Calculated properties

## W2NbCN2 (space group P-6m2)
SCAN results
DOS near EF (about ±0.2 eV): 0.280 states/eV per atom

## WSiO4 (space group I41md)
PBEsol results
computed min. direct gap: 0.343 eV

## B2 CoTi, uniaxially strained by -0.75% along [111]
AM05 results
remark: doubtful
DOS near EF (about ±0.2 eV): 1.348 states/eV per atom
mean Fermi velocity ⟨vF⟩: 3.272 10⁵ m/s
strain energy: 0.387 meV/atom
uniaxial stress σ (positive in tension): -1.320 GPa

## Fe-Ni compound Fe3Ni (space group Pm-3m), fixed Fe3Pt cell
r²SCAN+rVV10 results
remark: doubtful
net spin moment: 2.31 μB per atom

## Cs2PbSnI6 (space group Pmc21)
PET-OMAD-S+D3(BJ) (machine-learned potential) results
polycrystalline shear modulus in the Voigt-Reuss-Hill approximation: 7.73 GPa
VRH-averaged elastic modulus E: 20.17 GPa
isotropic Poisson ratio (VRH): 0.305
polycrystalline longitudinal sound velocity: 2.205 km s⁻¹
transverse elastic wave velocity in the polycrystal: 1.168 km s⁻¹
elastic Debye temperature θD: 114.0 K

## Al2Ga2GeO8 (space group C2/m)
r2SCAN results
lowest optical phonon frequency at Γ (imaginary shown as negative): 158.3 cm-1
relative permittivity εr (electronic contribution, averaged over directions): 3.298
directionally averaged long-wavelength refractive index: 1.816

## MnFePtCo5 (space group Pmmm), +2% uniaxial strain along [010]
MACE-MPA-0 (machine-learned potential) results
atomic volume: 12.2 A^3/atom

## potassium lanthanum hafnium oxide (KLaHfO4) (space group P4/nmm)
revPBE results
atomic volume: 16.5 A^3/atom

## Si3GeSn2 (space group Imm2), (001) biaxial strain, ε = -1%
PBE results
atomic volume: 25.3 A^3/atom

## cubic gallium monophosphide, (110) biaxial strain, ε = +2%
PW91 results
electron effective mass: 0.08 mₑ
measured: GaP (F-43m): electron mass 0.25 m_e (n-type, cyclotron mass, B along [100], pulsed-field cyclotron resonance)

## PtVS2Se2 (space group P-3m1), (0001) biaxial strain, ε∥ = +1.6%, ε⊥ = 0
PBE+D3(BJ) results
net spin moment: 0.20 μB per atom

## GaAuSeTe (space group P3m1)
PBEsol+D3 results
DOS near EF (about ±0.4 eV): 0.453 states/eV per atom